Computed values

Calculations on Ru2PO5 (I41/amd) with DFT-r2SCAN yield an energy of formation of -1.47 eV per atom.
With DFT-r2SCAN, we obtain for YCO (No. 12) a theoretical smallest direct gap of 3.519 eV.
Calculations on NiAgSn6 (No. 147) with PET-OMat-S (machine-learned potential) yield an energy of formation of 0.02 eV per atom.
Calculations on VFeCoPd (No. 47) with WC (remark: doubtful) yield a net moment of 0.46 μB per atom.
With DFT-r2SCAN, we obtain for La3Tl4Sn2 (No. 12) a volume of 30.7 Å³ per atom.
Calculations on La3Al15Ti5O37 (No. 9) with DFT-HSE06 yield a lattice constant a of 22.68 Å, a lattice constant b of 11.28 Å, a lattice constant c of 9.816 Å, a density of 4.413 g/cm³, a mean distance to the nearest neighbour of 1.821 Å and a β of the conventional cell of 97.62 °.
Calculations on Zr6FeMg5 (Immm) with DFT-PBEsol yield an elastic Debye temperature of 284.2 K.
Calculations on LiHfRhPb (No. 216) with DFT-PBEsol yield a theoretical smallest direct gap of 1.549 eV.
Calculations on MnCoNi2 (No. 47) (under biaxial strain of -1.5% in the (001) plane) with r2SCAN+rVV10 yield a density of states within about 0.4 eV of the Fermi level of 0.882 states/eV per atom and a largest spin moment on one atom of 3.434 μB.
With DSH, we obtain for C4H8N3O4As (P1) (at 1 GPa) a theoretical smallest direct gap of 6.402 eV.
Calculations on Hg3Ag (No. 25) (constrained to the Au3Ag lattice) with DFT-HSE06 yield a density of states within about 0.2 eV of the Fermi level of 0.223 states/eV per atom.
With rev-vdW-DF2, we obtain for 6R-tantalum diselenide (-0.5% [11-20] uniaxial strain) a density of states within about 0.2 eV of the Fermi level of 0.625 states/eV per atom.